Relaxed structures from a DFT study of Ga on Si's site near the interface of SiO2 on the polar faces of GaN

They can include metastable forms and reference structures, such as a clean host or a free molecule. Learned potentials proposed many of the starting structures, and made any amorphous part.

A periodic cell (Ga159H12N150O146Si65, net moment 1 μB), relaxed in HSE06:
532
Lattice="11.0371 11.4701 0 -11.9201 11.4701 0 0.483 -0.349 25.1699" pbc="T T T"
N -9.174 8.862 0.444
N -3.02 7.216 0.512
N 2.296 8.861 0.459
N -3.461 18.69 0.509
N -6.887 11.128 0.615
N 4.59 11.127 0.622
N -2.1 4.195 0.713
N 3.22 5.745 0.728
N 0.116 6.489 0.737
N -6.069 8.024 0.698
N 5.41 8.025 0.701
N -2.54 15.668 0.706
N 2.782 17.215 0.723
N -0.322 17.964 0.725
N -0.772 9.576 0.841
N -5.674 16.364 0.75
N 5.804 16.362 0.756
N -1.211 21.048 0.832
N -1.169 1.202 0.918
N 1.007 3.48 0.861
N -3.761 10.365 0.857
N 7.718 10.366 0.86
N -10.031 11.944 0.854
N 1.448 11.944 0.866
N -1.61 12.672 0.917
N -4.725 13.408 0.906
N 6.752 13.407 0.914
N 0.567 14.951 0.86
N -7.812 14.204 0.972
N 3.667 14.202 0.979
Ga -7.406 9.361 1.224
Ga 4.07 9.36 1.229
Ga -3.468 5.446 1.271
Ga 1.877 7.072 1.279
Ga -1.227 7.747 1.264
Ga -4.281 8.557 1.329
Ga 7.197 8.559 1.331
Ga -10.449 10.101 1.318
Ga 1.024 10.104 1.334
Ga -3.909 16.918 1.264
Ga 1.44 18.545 1.269
Ga -1.666 19.219 1.257
Ga -2.506 2.444 1.448
Ga 2.761 4.007 1.443
Ga -0.359 4.749 1.375
Ga 4.995 6.215 1.376
Ga -5.164 11.596 1.393
Ga 6.313 11.595 1.399
Ga -8.203 12.366 1.36
Ga 3.275 12.365 1.369
Ga -2.946 13.916 1.441
Ga 2.321 15.476 1.443
Ga -0.798 16.223 1.366
Ga 4.555 17.685 1.378
Ga 0.561 1.714 1.505
Ga -2.027 10.902 1.501
Ga 9.453 10.902 1.5
Ga 0.118 13.186 1.508
Ga -6.043 14.669 1.527
Ga 5.435 14.668 1.536
N -7.389 9.326 3.223
N 4.088 9.326 3.229
N -1.671 19.255 3.245
N -0.336 4.731 3.33
N -3.423 5.504 3.261
N -6.494 6.264 3.318
N 4.983 6.266 3.317
N 1.895 7.056 3.26
N -1.231 7.784 3.252
N -4.291 8.543 3.281
N 7.187 8.545 3.283
N -10.458 10.079 3.28
N 1.019 10.079 3.293
N -8.244 12.369 3.337
N 3.234 12.369 3.346
N -0.775 16.202 3.322
N -3.863 16.976 3.255
N 1.456 18.525 3.251
N 0.58 1.686 3.424
N 2.764 3.987 3.375
N -2.063 10.854 3.423
N 9.415 10.855 3.422
N -5.171 11.599 3.35
N 6.307 11.599 3.357
N 0.139 13.156 3.427
N -2.971 13.917 3.392
N 8.506 13.917 3.398
N -6.055 14.67 3.439
N 5.423 14.67 3.448
N 2.323 15.456 3.376
Ga 0.117 6.531 3.91
Ga -2.975 7.268 3.94
Ga -6.067 8.057 3.924
Ga 5.411 8.058 3.925
Ga -9.131 8.824 3.929
Ga 2.346 8.824 3.939
Ga -0.322 18.001 3.9
Ga -3.415 18.739 3.935
Ga -1.179 21.019 3.943
Ga -1.193 1.179 4.027
Ga 0.997 3.482 4
Ga -2.108 4.249 3.97
Ga -5.165 5.005 3.986
Ga 3.214 5.78 3.952
Ga -0.739 9.548 3.952
Ga -3.846 10.322 3.971
Ga 7.633 10.323 3.974
Ga -6.937 11.087 3.96
Ga 4.54 11.086 3.969
Ga -10.011 11.855 3.965
Ga 1.467 11.855 3.974
Ga -1.634 12.649 4.026
Ga -4.732 13.379 4.009
Ga 6.746 13.379 4.017
Ga -7.839 14.159 4.002
Ga 3.64 14.158 4.011
Ga 0.556 14.952 4
Ga -2.547 15.719 3.96
Ga -5.607 16.476 3.977
Ga 2.773 17.248 3.95
N 0.996 3.466 5.93
N -2.109 4.247 5.92
N 3.228 5.767 5.897
N 0.127 6.524 5.882
N -2.975 7.277 5.902
N -6.054 8.051 5.895
N 5.424 8.055 5.898
N -9.128 8.829 5.89
N 2.351 8.831 5.9
N -0.731 9.558 5.904
N -3.845 10.323 5.924
N 7.634 10.326 5.929
N -6.934 11.091 5.922
N 4.544 11.091 5.933
N -10.026 11.854 5.917
N 1.454 11.852 5.927
N -4.747 13.388 5.943
N 0.557 14.933 5.931
N -2.548 15.716 5.909
N -5.617 16.476 5.922
N 5.863 16.473 5.933
N 2.787 17.234 5.896
N -0.313 17.993 5.872
N -3.415 18.749 5.897
N -1.172 21.03 5.895
N -1.633 12.635 5.971
N 9.844 12.637 5.974
N 6.731 13.388 5.953
N -7.843 14.167 5.951
N 3.636 14.163 5.962
Ga -0.332 4.735 6.532
Ga 1.906 7.041 6.508
Ga -1.21 7.791 6.536
Ga -2.066 10.82 6.541
Ga 9.416 10.821 6.54
Ga -8.268 12.365 6.549
Ga -2.981 13.924 6.532
Ga 8.496 13.925 6.541
Ga -6.062 14.69 6.549
Ga -0.772 16.202 6.525
Ga 1.466 18.509 6.499
Ga -1.646 19.261 6.523
Ga 0.596 1.675 6.562
Ga 2.751 3.998 6.553
Ga -3.426 5.511 6.595
Ga 4.985 6.275 6.568
Ga -4.291 8.547 6.567
Ga 7.188 8.549 6.564
Ga -7.366 9.311 6.568
Ga 4.111 9.313 6.58
Ga 1.016 10.081 6.58
Ga -5.165 11.6 6.562
Ga 6.311 11.601 6.57
Ga 3.209 12.363 6.564
Ga 0.154 13.143 6.568
Ga 5.416 14.688 6.563
Ga 2.309 15.466 6.558
Ga -3.867 16.977 6.58
Ga 4.542 17.743 6.571
Ga 0.575 21.552 6.566
N 1.931 7.045 8.436
N 1.49 18.512 8.426
N 0.61 1.668 8.518
N 2.72 4.009 8.492
N -0.339 4.713 8.476
N 4.993 6.273 8.531
N -1.218 7.792 8.487
N -4.28 8.552 8.531
N 7.201 8.554 8.531
N -7.35 9.311 8.543
N -2.047 10.807 8.487
N 9.438 10.808 8.491
N -5.156 11.605 8.517
N 6.32 11.606 8.528
N -8.275 12.369 8.498
N 3.202 12.362 8.518
N 0.17 13.13 8.525
N -2.998 13.919 8.458
N 8.477 13.921 8.47
N -6.075 14.697 8.496
N 5.404 14.692 8.513
N 2.278 15.475 8.498
N -0.777 16.179 8.468
N -3.887 16.968 8.54
N 4.549 17.738 8.533
N -1.648 19.263 8.474
N 0.578 21.559 8.541
N -3.446 5.504 8.559
N 4.128 9.313 8.558
N 1.018 10.085 8.557
Ga 0.16 6.52 8.999
Ga -1.651 12.637 9.006
Ga 9.831 12.643 9.004
Ga -0.278 17.984 8.99
Ga -2.106 4.218 9.132
Ga -6.931 11.129 9.114
Ga 4.547 11.128 9.137
Ga -4.755 13.414 9.12
Ga 6.723 13.411 9.138
Ga -7.868 14.196 9.052
Ga 3.606 14.191 9.068
Ga -2.546 15.684 9.118
Ga 1.894 20.262 9.132
Ga 0.979 3.461 9.18
Ga 3.219 5.77 9.17
Ga -2.967 7.28 9.197
Ga -6.016 8.021 9.199
Ga 5.463 8.025 9.202
Ga 2.336 8.791 9.155
Ga -0.736 9.539 9.197
Ga -3.806 10.337 9.158
Ga 7.675 10.343 9.15
Ga -10.009 11.862 9.214
Ga 1.466 11.856 9.238
Ga 0.535 14.923 9.182
Ga -5.655 16.452 9.231
Ga 5.823 16.452 9.243
Ga 2.774 17.239 9.172
Ga -3.398 18.74 9.162
Ga -1.167 21.006 9.19
N 0.225 6.524 10.863
N -1.685 12.649 10.881
N 9.8 12.655 10.881
N -7.93 14.225 10.934
N 3.542 14.216 10.95
N -0.214 17.983 10.854
N -2.121 4.198 11.074
N 3.239 5.762 11.089
N 2.382 8.796 11.109
N -3.741 10.365 11.105
N 7.744 10.373 11.103
N -6.944 11.146 11.095
N 4.541 11.146 11.131
N -4.795 13.422 11.066
N 6.684 13.409 11.096
N -2.56 15.667 11.056
N 2.787 17.232 11.094
N -3.39 18.714 11.123
N 1.934 20.268 11.08
N 0.902 3.433 11.201
N -2.97 7.265 11.173
N -5.993 8.047 11.217
N 5.498 8.054 11.229
N -0.704 9.483 11.217
N 0.455 14.891 11.203
N -5.702 16.423 11.247
N -1.124 20.95 11.23
N -9.984 11.874 11.264
N 1.489 11.86 11.305
N 5.775 16.422 11.256
Ga -7.348 9.337 11.458
Ga 4.133 9.336 11.5
Ga -0.372 4.847 11.599
Ga 9.556 10.906 11.642
Ga -2.997 13.877 11.647
Ga -0.815 16.308 11.591
Ga 0.449 1.576 11.68
Ga -1.13 7.599 11.663
Ga -1.944 10.904 11.661
Ga -5.122 11.626 11.687
Ga 6.349 11.614 11.707
Ga -8.169 12.514 11.717
Ga -0.009 13.034 11.699
Ga 8.486 13.875 11.66
Ga -6.199 14.585 11.71
Ga 5.275 14.588 11.725
Ga -3.895 16.909 11.749
Ga -1.566 19.058 11.651
Ga 2.724 3.998 11.777
Ga -3.459 5.448 11.772
Ga 1.9 6.986 11.784
Ga 7.31 8.59 11.804
Ga 3.304 12.512 11.763
Ga 2.273 15.464 11.78
Ga 1.454 18.467 11.771
Ga -4.209 8.618 11.876
Ga 1.066 10.011 11.925
Ga 0.659 21.504 11.904
Ga 4.916 6.266 11.959
Ga 4.469 17.738 11.958
O -0.853 6.058 13.044
O -1.297 17.517 13.039
O -0.969 11.805 13.167
O 10.57 11.814 13.153
O -7.041 13.523 13.194
O 4.472 13.523 13.196
H 2.74 3.926 13.306
H 1.703 6.837 13.292
H 2.284 15.407 13.308
H 1.223 18.419 13.283
O -5.281 11.307 13.426
O 8.494 13.39 13.414
O -2.982 13.463 13.41
O 6.295 11.13 13.464
O -3.739 16.793 13.541
O -3.283 5.306 13.562
O 7.712 8.867 13.575
O -4.078 8.949 13.666
O 1.216 9.549 13.66
O -10.005 9.788 13.652
O 4.775 6.438 13.78
O 4.323 17.886 13.777
Si -1.862 5.585 14.239
Si -2.102 12.402 14.235
Si 9.45 12.395 14.23
Si -2.319 17.053 14.227
Si 7.314 10.231 14.313
Si -4.41 10.364 14.387
O 3.381 10.618 14.642
O -2.987 11.129 14.727
O 8.621 11.08 14.751
Si -6.968 13.89 14.799
Si 4.534 13.955 14.799
O 5.579 15.223 14.81
O -1.306 4.243 14.922
O 3.071 8.052 14.948
Si -9.11 9.507 14.944
Si 2.265 9.46 14.872
O -5.881 15.111 14.873
O -1.787 15.721 14.944
O 2.683 19.554 14.923
O -7.94 10.641 14.972
Si 3.897 6.682 15.118
Si 3.46 18.153 15.116
O 2.83 5.457 15.306
O -1.847 6.813 15.288
O -8.42 14.36 15.329
O 3.056 14.409 15.292
O 2.348 16.966 15.302
O -2.3 18.289 15.273
O -0.863 1.685 15.446
O -1.346 13.154 15.447
O 6.13 10.021 15.477
O 0.986 3.501 15.701
O -5.379 10.245 15.695
O -6.489 12.666 15.725
O 5.088 12.804 15.736
O 0.526 14.973 15.667
Si -0.58 3.213 15.925
Si 2.5 4.009 15.933
Ga 4.547 11.114 15.942
Si -1.038 14.677 15.917
Si 2.036 15.5 15.909
O -4.146 5.907 16.009
Si -6.74 11.08 15.972
O -4.563 17.31 16.017
Si 6.313 15.845 16.115
Si -5.161 15.786 16.161
O 1.514 9.636 16.287
O 1.057 21.059 16.29
Si -2.968 6.964 16.43
Si -3.418 18.411 16.416
O -6.733 6.787 16.536
O 4.767 6.787 16.527
O -3.277 8.543 16.645
O 8.158 8.531 16.604
O 7.46 14.836 16.63
O -4.035 14.77 16.698
O -0.981 9.894 16.87
O -1.447 21.335 16.854
O -6.308 15.922 17.298
O 5.177 15.928 17.272
O -1.158 3.346 17.446
O 2.637 4.108 17.516
Si 0.497 9.618 17.509
Si 8.992 9.646 17.471
Si -2.458 9.668 17.49
O -7.233 10.812 17.487
O -1.588 14.821 17.452
O 2.16 15.591 17.495
Si 0.03 21.06 17.504
O 4.113 10.62 17.591
O 8.031 10.938 17.628
O -3.378 10.985 17.684
Si 5.25 5.942 17.846
Si 4.805 17.404 17.845
O -2.395 6.471 17.858
O -2.833 17.977 17.855
Si -2.702 3.213 17.99
Si -3.114 14.678 18.035
O 0.546 8.187 18.296
O 0.072 19.633 18.289
O -10.599 10.792 18.525
O 0.89 10.81 18.549
O -4.905 6.429 18.683
O 6.583 6.44 18.672
O 8.059 13.281 18.722
O -3.367 13.303 18.823
Si 2.736 4.865 18.919
O 4.052 5.817 18.916
Si 7.508 11.781 18.938
Si 2.287 16.318 18.911
O 3.605 17.267 18.912
Si -3.373 5.962 19.047
O -2.118 9.205 19.009
O 9.335 9.205 18.991
Si 4.387 11.219 19.044
Si -7.048 11.295 19.02
Si -3.919 11.796 18.993
Si -3.805 17.455 19.047
O -3.154 4.352 19.06
O 5.932 11.706 19.119
O -3.568 15.851 19.067
O 1.445 5.802 19.187
O -5.507 11.746 19.157
O 1.003 17.262 19.208
O -7.937 12.63 19.271
O 3.525 12.578 19.315
Si 0.981 7.302 19.586
Si 0.537 18.765 19.583
O 2.444 15.094 19.933
O 2.884 3.652 19.958
O -7.471 10.053 19.999
O 4.038 10.022 20.112
Si -10.743 11.324 20.055
Si 0.741 11.317 20.085
O 1.816 19.511 20.224
O 1.641 1.388 20.28
O 2.253 8.017 20.273
Si 9.401 10.121 20.335
O -3.335 11.093 20.336
O 8.136 11.113 20.282
O 1.193 12.851 20.332
Si 2.675 13.544 20.299
Si -8.803 13.565 20.282
O -2.898 6.602 20.443
Si -2.063 10.104 20.36
O -3.336 18.101 20.44
O -0.797 11.09 20.505
O 10.675 11.1 20.471
O -0.274 7.139 20.622
O -0.709 18.627 20.633
Si -8.623 9.369 20.928
Si 2.851 9.346 20.977
O -9.822 10.446 21.041
O 1.652 10.425 21.068
Si -1.734 7.357 21.278
Si -2.172 18.851 21.28
O -2.481 20.436 21.45
O -2.037 8.94 21.465
O -7.965 13.656 21.658
O 3.513 13.673 21.676
O -8.242 8.923 22.449
O -6.574 11.517 22.352
O 4.916 11.53 22.36
O 3.222 8.91 22.503
O -1.842 6.756 22.805
Si -7.094 12.956 22.805
Si 4.383 12.962 22.816
O -2.28 18.246 22.803
O -5.757 8.968 23.426
O 5.725 8.969 23.428
O 4.923 4.49 23.511
O 4.494 15.983 23.5
O -0.868 16.09 23.549
O 0.693 19.123 23.524
O -1.69 2.243 23.627
O -0.423 4.609 23.558
O 2.332 5.057 23.573
O 1.101 7.657 23.553
O -5.884 13.725 23.567
O -2.127 13.715 23.623
O 5.584 13.733 23.591
O -3.556 15.893 23.644
O 1.895 16.519 23.571
O 1.119 1.182 23.747
O -3.113 4.424 23.653
O -4.509 6.574 23.664
O 6.973 6.576 23.663
O 4.28 6.919 23.825
O -3.163 8.641 23.844
O 8.314 8.648 23.84
Si 2.274 8.703 23.814
Ga -5.876 10.709 23.79
O -1.571 10.657 23.847
Ga 5.6 10.71 23.795
O 9.906 10.659 23.847
O -4.131 11.226 23.825
O 7.345 11.232 23.832
O 0.678 12.662 23.76
O 3.825 18.402 23.821
Si 1.864 20.172 23.779
Ga 0.767 5.902 23.945
Si -2.953 7.055 23.939
O -9.805 10.206 23.878
O 1.641 10.207 23.901
Ga 0.333 17.374 23.934
Si -3.394 18.534 23.939
O -8.226 12.525 23.952
O 3.252 12.513 23.96
Ga -5.317 15.484 23.966
Ga 6.162 15.488 23.974
Ga -0.626 0.9 24.113
Si -1.686 3.779 24.059
Si 3.781 5.394 24.102
Si -5.744 7.568 24.099
Si 5.737 7.569 24.101
Ga -1.067 12.369 24.111
Si -2.126 15.252 24.052
Si 3.341 16.867 24.097
Si -3.035 10.172 24.26
Si 8.442 10.177 24.263
Si -9.602 11.754 24.266
Si 1.872 11.755 24.278
H 1.499 3.077 25.009
H -0.342 9.348 24.997
H 1.061 14.541 25.009
H -0.786 20.822 24.988
H -4.27 13.023 25.052
H 7.205 13.023 25.06
H -7.254 13.871 25.128
H 4.235 13.865 25.135
